Formula, Space group, Method, Result
CuMg14Sb, "P-6m2, No. 187", r2SCAN meta-GGA, interband contribution to ε_2 at 3 eV 5.4; interband contribution to ε_2 at 5 eV 1.2
InHg2AgSe4, "I-42m, No. 121", r2SCAN+rVV10, interband contribution to ε_2 at 0.5 eV 3.4; interband contribution to ε_2 at 0.75 eV 3.2; interband contribution to ε_2 at 1 eV 3.2; interband contribution to ε_2 at 1.25 eV 3.2; interband contribution to ε_2 at 1.5 eV 3.4; interband contribution to ε_2 at 2 eV 5.2